Crystal; Space group; Case; Functional; Remark; Result
hexagonal Laves phase Be2Mo; -; r2SCAN-optimized geometry; r2SCAN + Boltzmann transport with a constant relaxation time; "this method missed its lab check on Hall coefficients for a constant mean free path; the mean Hall coefficient's sign depends on the scattering that is assumed"; "ordinary weak-field Hall coefficient at 295 K (negative if electron-like) (field along a) -4.10 ×10⁻¹⁰ m³/C; ordinary weak-field Hall coefficient at 295 K (negative if electron-like) (field along c) 2.25 ×10⁻¹⁰ m³/C; ordinary weak-field Hall coefficient at 295 K (negative if electron-like) (averaged over directions) -1.98 ×10⁻¹⁰ m³/C"
In8IrLa2; P4/mmm, no. 123; r2SCAN-optimized geometry; r2SCAN+SOC + Boltzmann transport with a constant relaxation time; "the same calculation in r2SCAN missed its lab check on Hall coefficients for a constant mean free path; so anisotropic that a polycrystal's value can lie far from the mean"; "ordinary weak-field Hall coefficient at 295 K (negative if electron-like) (field along a) -2.41 ×10⁻¹⁰ m³/C; ordinary weak-field Hall coefficient at 295 K (negative if electron-like) (field along c) -5.07 ×10⁻¹⁰ m³/C; ordinary weak-field Hall coefficient at 295 K (negative if electron-like) (averaged over directions) -3.30 ×10⁻¹⁰ m³/C"
pararammelsbergite (nickel diarsenide); -; r2SCAN-relaxed structure, a < b < c; HSE06 + Boltzmann transport with a constant mean free path; "the same calculation in r2SCAN missed its lab check; a component's sign depends on the scattering that is assumed"; "ordinary weak-field Hall coefficient at 295 K (negative if electron-like) (field along a) -6.48 ×10⁻¹⁰ m³/C; ordinary weak-field Hall coefficient at 295 K (negative if electron-like) (field along b) 22.8 ×10⁻¹⁰ m³/C; ordinary weak-field Hall coefficient at 295 K (negative if electron-like) (field along c) -5.05 ×10⁻¹⁰ m³/C; ordinary weak-field Hall coefficient at 295 K (negative if electron-like) (averaged over directions) 3.76 ×10⁻¹⁰ m³/C"
NaTl-type lithium aluminide; -; r2SCAN-optimized geometry; PBEsol + Boltzmann transport with a constant mean free path; "the same calculation in r2SCAN missed its lab check; the mean Hall coefficient's sign depends on the scattering that is assumed"; ordinary weak-field Hall coefficient at 295 K (negative if electron-like) -2.18 ×10⁻¹⁰ m³/C
SrAu3Ge; P4/nmm; r2SCAN structure; HSE06 + Boltzmann transport with a constant relaxation time; the same calculation in r2SCAN missed its lab check on Hall coefficients for a constant mean free path; "ordinary weak-field Hall coefficient at 295 K (negative if electron-like) (field along a) -2.15 ×10⁻¹⁰ m³/C; ordinary weak-field Hall coefficient at 295 K (negative if electron-like) (field along c) -2.38 ×10⁻¹⁰ m³/C; ordinary weak-field Hall coefficient at 295 K (negative if electron-like) (averaged over directions) -2.23 ×10⁻¹⁰ m³/C"
CsCl-type HgLi; -; r2SCAN-optimized geometry; HSE06 + Boltzmann transport with a constant mean free path; the same calculation in r2SCAN missed its lab check; ordinary weak-field Hall coefficient at 295 K (negative if electron-like) -0.569 ×10⁻¹⁰ m³/C
Heusler AlHfCu2; -; r2SCAN-optimized geometry; HSE06 + Boltzmann transport with a constant mean free path; the same calculation in r2SCAN missed its lab check; ordinary weak-field Hall coefficient at 295 K (negative if electron-like) -2.06 ×10⁻¹⁰ m³/C
NiYSi3; Cmmm, no. 65; after r2SCAN structural relaxation, unit cell with a < c < b; LAK + Boltzmann transport with a constant relaxation time; "the same calculation in r2SCAN missed its lab check on Hall coefficients for a constant mean free path; a component's sign depends on the scattering that is assumed; so anisotropic that a polycrystal's value can lie far from the mean"; "ordinary weak-field Hall coefficient at 295 K (negative if electron-like) (field along a) 1.05 ×10⁻¹⁰ m³/C; ordinary weak-field Hall coefficient at 295 K (negative if electron-like) (field along b) 2.95 ×10⁻¹⁰ m³/C; ordinary weak-field Hall coefficient at 295 K (negative if electron-like) (field along c) 0.425 ×10⁻¹⁰ m³/C; ordinary weak-field Hall coefficient at 295 K (negative if electron-like) (averaged over directions) 1.48 ×10⁻¹⁰ m³/C"
ScFeB4; Pbam; r2SCAN structure, axes c < a < b; LAK + Boltzmann transport with a constant relaxation time; "the same calculation in r2SCAN missed its lab check on Hall coefficients for a constant mean free path; a component's sign depends on the scattering that is assumed"; "ordinary weak-field Hall coefficient at 295 K (negative if electron-like) (field along a) -1.75 ×10⁻¹⁰ m³/C; ordinary weak-field Hall coefficient at 295 K (negative if electron-like) (field along b) 0.023 ×10⁻¹⁰ m³/C; ordinary weak-field Hall coefficient at 295 K (negative if electron-like) (field along c) -14.3 ×10⁻¹⁰ m³/C; ordinary weak-field Hall coefficient at 295 K (negative if electron-like) (averaged over directions) -5.35 ×10⁻¹⁰ m³/C"
TlAuLi2; F-43m, no. 216; r2SCAN-optimized geometry; r2SCAN+SOC + Boltzmann transport with a constant relaxation time; "the same calculation in r2SCAN missed its lab check on Hall coefficients for a constant mean free path; the lattice has imaginary phonons at 295 K in one or more functionals"; ordinary weak-field Hall coefficient at 295 K (negative if electron-like) 1.18 ×10⁻¹⁰ m³/C
La2C2Cl; C2/c; r2SCAN structure, axes b < c < a; PBEsol + Boltzmann transport with a constant mean free path; "the same calculation in r2SCAN missed its lab check; the mean Hall coefficient's sign depends on the scattering that is assumed; so anisotropic that a polycrystal's value can lie far from the mean; numerically unsure, as it hardly conducts in one direction"; ordinary weak-field Hall coefficient at 295 K (negative if electron-like) (averaged over directions) 17.7 ×10⁻¹⁰ m³/C
Ag2SrSi2; I4/mmm, no. 139; r2SCAN-optimized geometry; LAK + Boltzmann transport with a constant relaxation time; "the same calculation in r2SCAN missed its lab check on Hall coefficients for a constant mean free path; a component's sign depends on the scattering that is assumed"; "ordinary weak-field Hall coefficient at 295 K (negative if electron-like) (field along a) -0.877 ×10⁻¹⁰ m³/C; ordinary weak-field Hall coefficient at 295 K (negative if electron-like) (field along c) -0.291 ×10⁻¹⁰ m³/C; ordinary weak-field Hall coefficient at 295 K (negative if electron-like) (averaged over directions) -0.681 ×10⁻¹⁰ m³/C"
TlMgY; P-62m, no. 189; r2SCAN-optimized geometry; HSE06 + Boltzmann transport with a constant mean free path; "the same calculation in r2SCAN missed its lab check; the mean Hall coefficient's sign depends on the scattering that is assumed; so anisotropic that a polycrystal's value can lie far from the mean"; "ordinary weak-field Hall coefficient at 295 K (negative if electron-like) (field along a) -68.6 ×10⁻¹⁰ m³/C; ordinary weak-field Hall coefficient at 295 K (negative if electron-like) (field along c) 134 ×10⁻¹⁰ m³/C; ordinary weak-field Hall coefficient at 295 K (negative if electron-like) (averaged over directions) -1.16 ×10⁻¹⁰ m³/C"
half-Heusler MgCuSb; F-43m; r2SCAN structure; r2SCAN + Boltzmann transport with a constant mean free path; "this method missed its lab check; the bands' parts of the mean Hall coefficient nearly cancel, so unequal scattering could change even its sign"; ordinary weak-field Hall coefficient at 295 K (negative if electron-like) 4.31 ×10⁻¹⁰ m³/C
alpha-strontium disilicide; -; r2SCAN-optimized geometry; r2SCAN+SOC + Boltzmann transport with a constant mean free path; "the same calculation in r2SCAN missed its lab check; its Fermi surface is small, so slight doping could change this greatly; it has a gap, or nearly one, in some functional, so may be no metal"; ordinary weak-field Hall coefficient at 295 K (negative if electron-like) 235 ×10⁻¹⁰ m³/C
InPd3; Pm-3m, no. 221; r2SCAN-optimized geometry; PBEsol + Boltzmann transport with a constant mean free path; "the same calculation in r2SCAN missed its lab check; the mean Hall coefficient's sign depends on the scattering that is assumed"; ordinary weak-field Hall coefficient at 295 K (negative if electron-like) 0.916 ×10⁻¹⁰ m³/C